Calculated properties

tetragonal AgScSiSe4 (space group I-4) by PBEsol -> calculated bandgap 1.45 eV